{"compound": "silicon dangling bond with three oxygen back bonds near the interface between SiO2 and Si(001) (model 4)", "system": "3.8 Å into the amorphous SiO2 from interface 1, total charge +1, reaction: Si-H + H on an anion → bare Si + H2", "method": "r2SCAN + transition-state theory with a kT/h prefactor", "remark": "one path at one site in one model; the bonds that change differ from those named; the same calculation in HSE06 missed its lab check", "log10 of the zero-point-corrected reverse rate per second (at 125 °C)": 2.5, "log10 of the zero-point-corrected reverse rate per second (at 400 °C)": 7.0}
{"compound": "amorphous In-Ga mixed oxide with a molar In-to-Ga ratio of 1:1", "system": "Ga atom (bonded to 4 O; 3.95 Å from the defect) at an O vacancy (charge +2; the missing O was bonded to 1 In and 2 Ga; nearest metals Ga at 1.8 Å, In at 1.9 Å, Ga at 2.9 Å, Ga at 3.2 Å and In at 3.7 Å)", "method": "DFT (r2SCAN)", "remark": "such values missed their lab check; a learned potential made the glass", "quadrupole coupling C_Q of ⁷¹Ga [MHz]": -11.6, "field-gradient asymmetry η": 0.30}
{"compound": "polar orthorhombic (Pca21) ZrO2 with La on 6.25% of the cation sites and Nb on 6.25% of the cation sites", "system": "(001) film at -2% biaxial strain, one quasi-random Zr28La2Nb2O64 cell, uniform polarization reversal with oxygen crossing the cation planes, through Pbcm", "method": "r2SCAN+rVV10", "mean travel of the anions relative to the cations [Å]": 0.707, "effective charge of an anion over its travel [e]": -1.95}
{"compound": "the reaction SiH3Cl* → SiH2Cl* + H* on Si-terminated NbSi2(10-12) precovered with 5.2 I per nm²", "system": "1.53 nm² cell", "method": "rev-vdW-DF2", "remark": "not checked against measurements", "reaction energy (each species adsorbed separately) [eV]": -0.41}